Computed values

With r2SCAN ΔSCF, we obtain for the C-F pair (CO–FO) in cubic indium sesquioxide (charge +1, atom: In with 4 O at 2.16 to 2.26 Å, 1 C at 2.20 Å and 1 F at 2.44 Å, 2.2 Å from the defect) (remark: such values missed their lab check, which had only other elements) an In 3d binding energy shift with respect to the corresponding site in the pristine bulk of 0.05 eV, an In 3d XPS chemical shift vs. the mean of all indium sites in the defect-free crystal of 0.01 eV, an In 3d BE shift due to initial-state effects, relative to the same lattice site in the pristine bulk of 0.33 eV and a final-state relaxation contribution to the In 3d BE shift from the perfect-lattice value at the same site of -0.28 eV.
Calculations on dissociation of adsorbed CH2CH into adsorbed C2H2 and an adsorbed H atom on Al-terminated γ-TiAl(110) with r2SCAN+rVV10//rev-vdW-DF2 (remark: the same calculation in rev-vdW-DF2 missed its lab check; the slab's lower magnetic state isn't used) yield an activation energy from the adsorbed reactant of 0.40 eV.
Calculations on polar orthorhombic ZrO2 (space group 29) with cation-site Y at 6.25% and compensating O vacancies on 1.56% of the O sublattice ((001) film at +1% biaxial strain, one quasi-random Zr30Y2O63 cell, single domain, axis 1 the long one and 3 along the polarization as counted from fluorite) with r2SCAN+rVV10 (remark: not checked against measurements) yield a piezoelectric stress constant e33 of -1.79 C/m2, a piezoelectric stress constant e31 of -1.86 C/m2, a piezoelectric stress constant e32 of -1.85 C/m2, a piezoelectric stress constant e15 of -0.31 C/m2 and a piezoelectric stress constant e24 of 0.63 C/m2.
With PBEsol, we obtain for the Cu-vacancy pair (CuIr–VIr) in fcc iridium (in the lowest form on its migration path) (remark: a rival form or path lies close; this method missed its lab check) a lowest principal value of the force dipole tensor (positive when it dilates the crystal) of -17.2 eV, an intermediate eigenvalue of the elastic dipole tensor (positive for lattice expansion) of -16.2 eV and a largest principal value of the elastic dipole tensor (positive for lattice expansion) of -15.8 eV.
With RPBE//rev-vdW-DF2, we obtain for the reaction Ir(Me-amd)* → Ir(CH3NC(CH3)NCH2)* + H* on Al/Ir-terminated IrAl(110) (Me-amd: N,N'-dimethylacetamidinate) (remark: this method puts whole depositions too far uphill) a reaction energy with each species adsorbed separately of 0.29 eV.
Calculations on the ligand dissociation step Al(N(CH3)2)Br2_ads → AlBr2_ads + N(CH3)2_ads on the Al-terminated Al3Ta(110) slab with optB88-vdW//rev-vdW-DF2 (remark: the same calculation in rev-vdW-DF2 missed its lab check) yield an activation energy from the adsorbed reactant of 1.11 eV and a transition-state energy referenced to the vapour-phase reactant of -1.72 eV.
Calculations on an O atom (bonded to 1 In, 1 Ga and 2 Zn; 2.62 Å from the defect) at interstitial H (charge -1; as H on metal; nearest metals Zn at 1.7 Å, Zn at 1.7 Å, Zn at 2.4 Å, Zn at 2.5 Å and Zn at 3.0 Å) in a-InGaZnO4 (cooling rate 270 K/ps) with r²SCAN (remark: not checked against measurements; a learned potential made the glass; usually not the lowest form at this charge; without the cell's charged background, about 0.2 eV higher per unit of positive charge; with the core hole its sign may differ) yield an initial-state O 1s core-level binding energy shift relative to the O average in the defect-free film of 0.02 eV and an O 1s BE shift (initial state only, same atom, defective minus pristine) of -0.55 eV.
Calculations on gaseous TiHCl2 (name: dichlorohydridotitanium) with ωB97M-V//ωB97X-D3(BJ) yield an anion energy change on optimisation from the neutral molecule's geometry of -0.32 eV.